DFT results

compound, system, method, remark, result
(0001) surface of β-Si3N4 bearing 6.0 NH2 and 6.0 NH per square nanometer, "band of the antisymmetric N-H stretch of weakly hydrogen-bonded NH2 bonded to Si (5 modes per cell) at the reacting site before the step N-H* + Hf(NMe2)4 → N-Hf(NMe2)3* + HNMe2, 1.5 nm² cell", DFT (PBEsol), -, mean bond distance of the stretching bonds 1.023 Å
gas-phase ion-pair formation e⁻ + ZnEt2(OH2) → ZnEt(OH2)⁺ + C2H5⁻ + e⁻, -, ωB97M-V//ωB97X-D3(BJ), not checked against measurements, minimum energy thermochemically required for the reaction at 0 K 8.60 eV
Al2O3 on (0001) GaN, mean line of the regular Ga atoms inside the GaN in a stack, HSE06 ΔSCF, one small model of the interface; the glass has partly ordered, "Ga 2p BE shift with respect to GaCl3 vapour (energy zero: GaN valence band maximum for the solid, vacuum level for the vapour) -11.11 eV"
amorphous Ga-Zn oxide (Ga:Zn = 1:5), "O atom (bonded to 3 Zn; 3.13 Å from the defect) at interstitial H (charge -1; as H on metal; nearest metals Ga at 1.6 Å, Zn at 2.0 Å, Zn at 2.8 Å, Zn at 2.9 Å and Zn at 3.1 Å)", HSE06 on r2SCAN geometries, such values missed their lab check; a learned potential made the glass; usually not the lowest form at this charge; includes a lasting rearrangement of the glass, ¹⁷O QCC (C_Q) 4.59 MHz
isolated neutral Be–Lu diatomic system, "lowest electronic state found, spin-unrestricted", scalar-relativistic r2SCAN, -, spin-squared expectation value ⟨S²⟩ at 1 Å 0.77; spin-squared expectation value ⟨S²⟩ at 1.1 Å 0.77; spin-squared expectation value ⟨S²⟩ at 1.2 Å 0.79; spin-squared expectation value ⟨S²⟩ at 1.3 Å 0.82; spin-squared expectation value ⟨S²⟩ at 1.4 Å 0.86; spin-squared expectation value ⟨S²⟩ at 1.5 Å 0.89
"p(2×1)-O/W(110) (0.5 ML, threefold hollow)", surface W atom (bonded to 14 W; 3.4 Å below the surface's top heavy atom; one of 16 alike), PBEsol ΔSCF on r2SCAN+rVV10 geometries, "its lab check passed, but had no case like this", "E_B(W 4f7/2) (E_F = 0, calibrated to one experimental line) 31.40 eV; XPS chemical shift of W 4f7/2 from the substrate component 0.01 eV"
"short-circuited ZrB2/wz-Al0.67Sc0.33N/ZrB2 heterostructure (Zr-terminated electrodes, all layers (0001)-oriented)", "8 cation planes thick, ordered alloy with zigzag chains of the rarer cation, AlB2-type ZrB2 strained to fit the film, abrupt single-domain model", r2SCAN+rVV10, not checked against measurements, out-of-plane strain at the film centre with respect to bulk constrained to the same in-plane lattice 1.0 %; bulk ⟨Δz⟩ (mean out-of-plane polar cation–anion offset) 0.50 Å
"orthorhombic Pca2_1 HfO2:Ce with Ce on 6.25% of cation sites and the dopants put into adjacent cation planes in turn, the planes normal to the polar phase's c axis", "stress-free, Hf30Ce2O64 cell, uniform polarization reversal with the polar and spacer layers swapping roles", r2SCAN+rVV10, -, mean distance moved by the anions relative to the cations 0.558 Å; path-averaged Z* per anion -1.94 e